Task: estimate the r²SCAN result for LiMgAs (F-43m).
Answer: density 3.02 g/cm³, energy above competing phases -88 meV/atom and cohesive energy 2.95 eV/atom